amorphous SiO2 surface bearing 4.1 OH groups per nm², reaction O-H* + Ru(PhEt)(Et-chd) → O-Ru(PhEt)(Et-chd·H)* (Ru(PhEt)(Et-chd) = (1-ethyl-1,4-cyclohexadiene)(ethylbenzene)ruthenium) at a full inhibitor layer of bis(dimethylamino)dimethylsilane (bound by SiMe2(NMe2)2 + H* → SiC4H12N* + C2H7N; 2.1 per nm²), 1.45 nm² periodic slab, gas held at 10 Pa | transition-state theory on rev-vdW-DF2//r2SCAN+rVV10 (remark: not checked against measurements; a structure isn't fully relaxed; from a constrained structure, not a true saddle; includes a rearrangement of the surface; one patch of a glass that a learned potential made; the slab has a lower form; with estimated vibrations) | lg(k/s⁻¹) for the reaction starting from the adsorbed state, 250 °C -26.9